Simulation summary

terbium platinum aluminum silicide (Tb₂PtAl₆Si₄) (#166) was studied in r2SCAN meta-GGA, where its crystallographic density D_x equals 5.16 g/cc, its formation energy with respect to competing phases equals -16 meV/atom and its total density of states (TDOS) at E_F equals 0.21 per eV per atom.

Within r2SCAN+U, SrCu(PO₄)F (#19) is found to have a crystallographic density D_x of 4.58 g/cc and a formation energy with respect to competing phases of 3 meV/atom.

Within r2SCAN meta-GGA, iron aluminum silicide (Fe₃AlSi₂) (#123) is found to have a crystallographic density D_x of 6.58 g/cc, a formation energy with respect to competing phases of 18 meV/atom, an energy of cohesion of 4.76 eV atom⁻¹ and a total density of states (TDOS) at E_F of 0.51 per eV per atom.

Within r2SCAN meta-GGA, intermetallic YCoGa₂ (#63) is found to have a crystallographic density D_x of 6.92 g/cc, a formation energy with respect to competing phases of 77 meV/atom and a total density of states (TDOS) at E_F of 0.56 per eV per atom.